Simulation summary

compound, space group, case, method, remark, result, lab value
ZnMgO2, "C2/m, #12", "V_Zn^×, 48-atom cell", r2SCAN, doubtful, total magnetization of the cell 2 μB, -
rhombohedral NbLiO3 (11-20), "R3c, #161", 10.3 Å film, PBE, -, electron affinity (EA) 3.82 eV, NbLiO3 (R3c): electron affinity 1.5 eV